Simulation summary

| Formula | Space group | System | lab value | Method | Remark | Result |
|---|---|---|---|---|---|---|
| Fe-Pd compound Fe₃Pd₅ | Cmmm, #65 | (221) facet | - | r²SCAN | - | work function 4.7 eV |
| InGaSeS₂ | Cmc2₁, #36 | start: r²SCAN, carriers: holes | - | G0W0@r²SCAN | - | G0W0 hole effective mass along the lightest direction 0.62 m₀; one-shot GW effective mass of holes in the heaviest direction 1.45 m₀; assured G0W0 hole DOS effective mass 2.34 m₀; G0W0 Fermi surface complexity factor for holes 4.8; assured G₀W₀ valence-band complexity factor 3.9 |
| barium lanthanum oxide (Ba₃La₄O₉) | R3, #146 | (101̄7) facet | - | r²SCAN | - | surface energy σ 0.8 J m⁻² |
| BaPbSi₂O₆ | P2₁, #4 | - | - | an optimally tuned hybrid with spin-orbit coupling | - | calculated band-gap energy 5.7 eV |
| Y₉AlGe₃S₂₁ | R3, #146 | - | - | r²SCAN | - | E_form -1.8 eV/atom |
| Sc-Fe-Al compound Sc₆Fe₂Al | Immm, #71 | - | - | r²SCAN | - | average screening-induced shift of the scandium 2p3/2 level -0.06 eV |
| SrMo₂O₄(AsO₄)₂ | P2₁/c, #14 | - | - | HSE06 | - | calculated smallest direct gap 4.43 eV; calculated E_g (with SOC) 4.33 eV |
| nickel carbide | R3̄c, #167 | wavelength: 633, thickness: 10 | - | GGA-PBEsol | - | lowest plasma energy ħω_p over all polarisations 3.43 eV; middle principal plasma frequency normalised by the highest 0.82; reflectance (633 nm) 52 %; −ε′/ε″ (633 nm) 0.11; CIE 1976 lightness (L*) 74; colour coordinate a* 1 |
| NiMnO₂(OH) | Cmc2₁, #36 | - | - | derived from displacements and Berry phases for the dielectric response (r²SCAN) | - | mean polar phonon frequency 312 cm⁻¹ |
| rock-salt ScSe | Fm-3m | - | - | r²SCAN | - | bulk modulus B 88 GPa |
| bcc terbium metal | - | (211) facet | - | r²SCAN | perhaps lowered by a distortion | surface energy σ 0.9 J m⁻² |
| CsCl-type MnHg | Pm3̄m, #221 | - | ordered moment 3.7 μB (powder, for Mn, neutron diffraction) | r²SCAN | - | max. atomic moment 4.25 Bohr magnetons; magnetisation μ_0M 0.00 T; magnitude of the spin polarization at the Fermi level 0.00 %; energetic preference for ferromagnetism over the lowest-lying alternative ordering -56 meV per magnetic atom |